Simulation summary

r²SCAN+rVV10 predicts that the (01-18) face of In3Se2 (R-3m) has a surface energy of 0.4 J/m2.
r2SCAN meta-GGA predicts that the (114) face of HfNi2ZnAl4 (I4/mmm) (spin polarization neglected) has a surface energy of 1.8 J/m2.
r²SCAN+rVV10 gives the (114) face of MgBeTe2 (I-42d) a surface energy of 0.7 J/m2.
r2SCAN meta-GGA gives the (011) face of Sc7Ge2Te2 (Imm2) a surface energy of 0.9 J/m2.